{"formula": "monoclinic WO3", "sg": "P21/c", "case": "at 2 GPa", "xc": "PBE", "longest distance from O to its first shell of neighbours [Å]": 1.983, "change in volume [%]": -4.591}
{"formula": "orthorhombic Ni3Ag3Sn2 intermetallic", "sg": "Amm2", "case": "(001)-plane biaxial strain: -3%", "xc": "AM05", "density of states within about 0.2 eV of the Fermi level [states/eV per atom]": 0.585}
{"formula": "VRuSi", "sg": "F-43m", "case": "on the lattice of VNiSi", "xc": "LDA", "density of states within about 0.2 eV of the Fermi level [states/eV per atom]": 1.302, "mean Fermi velocity [10⁵ m/s]": 2.653}
{"formula": "trigonal CdB2I8", "sg": "P-3m1", "case": "using the ZnB2I8 cell parameters", "xc": "HSE06@PBE", "calculated band gap [eV]": 1.23}